LaY5Sc2O12 (P1) by DFT (PBEsol) => mean electronic dielectric constant ε∞ 4.256, isotropically averaged refractive index n(λ → ∞) 2.063
SrMg2Ag4 (I4/mmm) by DFT (PBEsol) => calculated band gap Eg 0.0 eV
Hf4NbVC6 (C2/m) by optB88-vdW => density of electronic states g(E) within roughly 0.4 eV on either side of the Fermi level 0.302 states/eV per atom
Nb4S3Se5 (P3m1) by rVV10 => volume per atom 22 Å^3/atom
In2GaAlSb2As2 (P1) by r2SCAN+SOC (remark: doubtful: it includes the strain energy of another functional's geometry) => formation energy per atom -0.3 eV per atom
Ti3Cu4Ga2 (P-62m) by DFT (PBEsol) => bulk modulus B0 145 GPa
Ir2CuAl (P4/mmm) by DFT (PBEsol) => bulk modulus B0 257 GPa
Mg2Hg2S3Se (R3m), ε_biax = -1% in the (11-20) plane by r2SCAN meta-GGA => energy relative to the unstrained structure 1.293 meV/atom, average in-plane stress (tensile positive) -0.823 GPa
HgSc4As4Se (R3m), -1.5% uniaxial strain along [11-20] by SevenNet-l3i5 (machine-learned potential) => energy relative to the unstrained structure 0.256 meV/atom, uniaxial stress (+ tensile, − compressive) -0.194 GPa
SOBr2 (P2_1/m) by PBEsol+D3(BJ) => electron effective mass 1.92 m_0
VRhSb (F-43m) by DFT (PBEsol) => density of electronic states g(E) within roughly 0.2 eV on either side of the Fermi level 0.906 states/eV per atom, avg. Fermi velocity vF 1.688 10⁵ m/s, near-EF spin polarization 99.60 %, maximum local spin moment 1.105 μB
Nb2WMo (P4/mmm) by DFT (PBEsol) => density of electronic states g(E) within roughly 0.2 eV on either side of the Fermi level 0.591 states/eV per atom, avg. Fermi velocity vF 7.491 10⁵ m/s, Hill-averaged shear modulus GH 86.22 GPa, Young's modulus E in the Hill approximation 231.1 GPa, elastic tensor component C11 409.6 GPa, elastic tensor component C12 158.1 GPa